Calculated properties

## MoS₂, struck Mo lattice atom, 2H polytype, 6-fold S-coordinated, 150-atom supercell at 0 K, r2SCAN+rVV10 lattice constants, recoil along [-1 0.5 0.5 0.29], 24° from the nearest bond direction, impact parameter 1.0 Å to the S atom 2.2 Å ahead, single trajectory at a 20.6 eV recoil
r2SCAN molecular dynamics results
potential energy over the perfect crystal's (at 67.62 fs): 15.27 eV
potential energy over the perfect crystal's (at 102.42 fs): 15.67 eV
potential energy over the perfect crystal's (at 152.73 fs): 15.83 eV
potential energy over the perfect crystal's (at 228.21 fs): 13.90 eV
potential energy over the perfect crystal's (at 339.54 fs): 14.04 eV
potential energy over the perfect crystal's (at 509.41 fs): 12.26 eV

## AlF3, recoiling F atom, α-AlF3 structure, bonded to 2 Al, 176-atom cell at 0 K, kicked along [-0.58 -0.37 0.94 1], 82° from pointing at a bonded neighbour, on a line that passes 0.9 Å from the F atom 2.8 Å ahead, one trajectory after a recoil of 18.8 eV
r2SCAN molecular dynamics results
potential energy over the perfect crystal's (at 3.26 fs): 0.63 eV
potential energy over the perfect crystal's (at 4.07 fs): 0.98 eV
potential energy over the perfect crystal's (at 6.54 fs): 2.52 eV
potential energy over the perfect crystal's (at 9.08 fs): 4.83 eV
potential energy over the perfect crystal's (at 13.71 fs): 9.67 eV
potential energy over the perfect crystal's (at 21.17 fs): 7.65 eV

## WS₂, struck W lattice atom, 2H polytype, 6-fold S-coordinated, 150-atom supercell at 0 K, r2SCAN+rVV10 lattice constants, recoil along [1 -0.71 -0.29 -0.73], 24° from the nearest bond direction, impact parameter 1.0 Å to the S atom 2.2 Å ahead, single trajectory at a 18.8 eV recoil
HSE06 on r2SCAN geometries results
remark: not checked against measurements
potential energy over the perfect crystal's (at the trajectory's highest frame): 16.87 eV

## AlAs in F-43m, recoiling As atom, bonded to 4 Al, 144-atom cell at 0 K, kicked about 3° off [-1-1-1], 3° from pointing at a bonded neighbour, on a line that passes 0.1 Å from the Al atom 2.5 Å ahead, one trajectory after a recoil of 11.9 eV
HSE06 on r2SCAN geometries results
remark: not checked against measurements
potential energy over the perfect crystal's (at the trajectory's highest frame): 9.13 eV

## Sb2Te3, recoiling Sb atom, tetradymite structure, bonded to 6 Te, 140-atom cell at 0 K, at r2SCAN+rVV10's lattice, kicked along [-0.49 -0.51 1 -0.26], 24° from pointing at a bonded neighbour, on a line that passes 1.3 Å from the Te atom 2.9 Å ahead, one trajectory after a recoil of 13.1 eV
PBEsol on r2SCAN geometries results
remark: not checked against measurements
potential energy over the perfect crystal's (at the trajectory's highest frame): 9.20 eV

## HfO2, recoiling Hf atom, monoclinic baddeleyite structure, axes a < b < c, β = 99°, bonded to 7 O, 192-atom cell at 0 K, kicked along [0.39 -0.19 -1], 57° from pointing at a bonded neighbour, on a line that passes 1.2 Å from the O atom 3.5 Å ahead, one trajectory after a recoil of 42.8 eV
r2SCAN molecular dynamics results
remark: may be off, as a trajectory didn't conserve energy well
potential energy over the perfect crystal's (at 1040.06 fs): 8.15 eV

## ZnGaInO₄, struck O lattice atom, layered, Ga/Zn-ordered structure, axes b < a < c, bonded to 3 In and 1 Zn, 182-atom cell at 0 K, kicked along [0.54 -0.85 1], 38° from pointing at a bonded neighbour, on a line that passes 0.7 Å from the O atom 4.7 Å ahead, one trajectory after a recoil of 18.8 eV
RPBE on r2SCAN geometries results
remark: not checked against measurements; may be off, as a trajectory didn't conserve energy well
potential energy over the perfect crystal's (at the trajectory's highest frame): 14.26 eV

## WSe2, recoiling Se atom, 2H polytype, bonded to 3 W, 150-atom cell at 0 K, at r2SCAN+rVV10's lattice, kicked along [-1 0.24 0.76 0.03], 38° from pointing at a bonded neighbour, on a line that passes 1.0 Å from the Se atom 3.1 Å ahead, one trajectory after a recoil of 27.1 eV
r2SCAN meta-GGA results
remark: not checked against measurements
potential energy over the perfect crystal's (at the trajectory's highest frame): 20.35 eV

## GaInAs₂, struck As lattice atom, CuAu-ordered ZB, knock-on atom with 2 Ga and 2 In neighbours, 144-atom box at 0 K, recoil direction [1 -0.47 -0.69], 56° off the nearest bond, undeflected path passing 1.2 Å from the In atom 4.8 Å ahead, single 13.1 eV recoil run
r2SCAN molecular dynamics results
potential energy over the perfect crystal's (at 61.86 fs): 7.95 eV
potential energy over the perfect crystal's (at 89.78 fs): 8.59 eV
potential energy over the perfect crystal's (at 136.16 fs): 10.02 eV
potential energy over the perfect crystal's (at 203.66 fs): 9.29 eV
potential energy over the perfect crystal's (at 300.84 fs): 10.05 eV
potential energy over the perfect crystal's (at 450.84 fs): 9.13 eV

## AlN in P6₃mc, #186, struck Al lattice atom, wz structure, 4 N nearest neighbours, 192 atoms at 0 K, kick direction [-0.52 1 -0.48 0.13], angular offset 41° from a neighbour bond, impact parameter 0.4 Å relative to the Al atom 3.1 Å along the path, one simulation with 61.6 eV kinetic energy given to the PKA
RPBE on r2SCAN geometries results
remark: not checked against measurements
potential energy over the perfect crystal's (at the trajectory's highest frame): 45.06 eV

## AlSb in F4̄3m, #216, struck Sb lattice atom, one 24.8 eV recoil event along [-0.08 -1 -0.75] in a 144-atom cell at 0 K, 4-fold coordinated by Al, launched 33° from the vector to a bonded neighbour, initial line of flight passing 0.7 Å from the Sb atom 4.3 Å ahead
HSE06 on r2SCAN geometries results
remark: not checked against measurements
potential energy over the perfect crystal's (at the trajectory's highest frame): 19.95 eV

## GaN in P6₃mc, #186, struck N lattice atom, wurtzite phase, 74 eV PKA bonded to 4 Ga, 192 atoms, T = 0 K, launched ~3° off [0001̄] and 3° off the vector to a bonded neighbor, aimed to miss the Ga atom 1.9 Å ahead by 0.1 Å, one MD run
PBEsol on r2SCAN geometries results
remark: not checked against measurements; the pseudopotentials are a few % off in the closest collision
potential energy over the perfect crystal's (at the trajectory's highest frame): 60.33 eV

## GaSb in F-43m, recoiling Ga atom, bonded to 4 Sb, 144-atom cell at 0 K, kicked along [0.34 0.92 -1], 49° from pointing at a bonded neighbour, on a line that passes 1.1 Å from the Ga atom 4.2 Å ahead, one trajectory after a recoil of 6.91 eV
r2SCAN molecular dynamics results
potential energy over the perfect crystal's (at 58.66 fs): 3.07 eV
potential energy over the perfect crystal's (at 88.26 fs): 4.33 eV
potential energy over the perfect crystal's (at 130.11 fs): 5.35 eV
potential energy over the perfect crystal's (at 197.61 fs): 6.00 eV
potential energy over the perfect crystal's (at 295.11 fs): 5.95 eV
potential energy over the perfect crystal's (at 437.61 fs): 5.18 eV